r2SCAN with HSE06 band edges predicts that Li on Zn's site in orthorhombic ZnGeN2 (Pna21) (in equilibrium with the phases into which the crystal would decompose) (remark: further charges may be stable) has a formation energy with Fermi level in mid gap of 1.03 eV.

r2SCAN+rVV10 gives the (021) surface plane of orthorhombic CdTmCsTe3 (Cmcm) (top layer a half layer of Tm, then Te) (remark: 4f levels left out) an empty surface states below conduction bottom of 0.18 eV and a tensile surface stress averaged over directions of 0.0 N/m.

r2SCAN+rVV10 gives merenskyite (PdTe2) a states at Fermi level with spin-orbit coupling of 0.48 per eV per atom.

r2SCAN with HSE06 band edges gives interstitial Hg in HgZnS2 (Cm) (remark: further charges may be stable) a transition level above valence band (+2/+1) of 1.49 eV, a transition level below conduction band (+2/+1) of 0.03 eV, a transition level above valence band (+1/0) of 1.51 eV and a transition level below conduction band (+1/0) of 0.01 eV.